Computed values

non-crystalline SiO2 with 4.1 surface OH groups per square nanometer, reaction O-H* + RuO4 → O-RuO3(OH)* at a full inhibitor layer of butylphosphonic acid (bound by BuPO3H2 + OH* → PC4H10O3* + H2O; 3.4 per nm²), 1.45 nm² supercell, gas pressure 10 Pa by transition-state theory on HSE06-D3(BJ)//r2SCAN+rVV10 (remark: not checked against measurements; one patch of a glass that a learned potential made; the product can fall back, so it assumes a further step that takes 1 s; the slab has a lower form; with estimated vibrations) -> log10 of the net turnover frequency in s⁻¹ at 150 °C, neglecting competing reactions -33.3, log10 of the net turnover frequency in s⁻¹ at 250 °C, neglecting competing reactions -29.2, log10 of the net turnover frequency in s⁻¹ at 350 °C, neglecting competing reactions -26.5
Ge-I, substitutional carbon impurity paired with a hydrogen interstitial (C_Ge–H_i), total spin moment of 1 μB in the 0 charge state and 0 μB in the -1 charge state, with a metastable structure in the -1 charge state by DD-r2SCAN (remark: such values missed their lab check) -> emission FWHM at 0 K for hole capture in charge state -1 0.14 eV
LaMgSi2 in I41/amd, r2SCAN structure by r2SCAN + spin-orbit coupling + Boltzmann transport with a constant mean free path (remark: the same calculation in r2SCAN missed its lab check; so anisotropic that a polycrystal's value can lie far from the mean) -> normal Hall coefficient at 295 K (low field along a, negative for n-type conduction) -2.42 ×10⁻¹⁰ m³/C, ordinary Hall resistivity per unit field ρH/B at 295 K for weak B along c (negative for electron-like conduction) -3.14 ×10⁻¹⁰ m³/C, orientationally averaged weak-field ordinary Hall coefficient at 295 K -2.66 ×10⁻¹⁰ m³/C
monoclinic ZrO2, cadmium replacing zirconium (Cd_Zr), charge 0, atom: O with 1 O at 1.48 Å and 3 Zr at 2.23 to 2.29 Å, 4.5 Å from the defect by r2SCAN ΔSCF (remark: such values missed their lab check) -> O 1s core-level shift relative to the same site in the perfect crystal 3.01 eV, ΔEB(O 1s) relative to the perfect-crystal O site average 2.78 eV, initial-state contribution to the O 1s core-level shift relative to the same site in the perfect crystal 2.88 eV, final-state contribution to the O 1s core-level shift relative to the same site in the perfect crystal 0.13 eV